First-principles data

In_i point defect near the interface of a-Al2O3 on a-InGa3Zn2O8, a-InGa3Zn2O8, 1.7 Å from interface 1, bonding 5 O (charge +3) / 3 O + 1 Zn (charge +1)
functional: r²SCAN
remark: one site in one model; a metastable level in HSE06; the glass itself may hold the carrier; includes a wider rearrangement of the stack; not converged with the cell's size; the same calculation in HSE06 missed its lab check
defect level (+2/+1) above EV of a-InGa3Zn2O8: 1.39 eV

O_i point defect near the interface of a-HfO2 on a-InGa3Zn2O8, interface 2, depth 0.0 Å (a-HfO2), coordinated by 2 O at charge +2 and by 2 Hf, 1 In, 1 Zn at charge -2
functional: HSE06
remark: one site in one model; the glass itself may hold the carrier; its depth differs with its charge; this method missed its lab check
defect level (+2/+1) above EV of a-InGa3Zn2O8: 0.39 eV
energy from the +2/+1 transition level up to the amorphous InGa3Zn2O8 CBM: 2.47 eV
defect level (+2/+1) above EV of a-HfO2: 0.32 eV
energy from the +2/+1 transition level up to the amorphous HfO2 CBM: 5.23 eV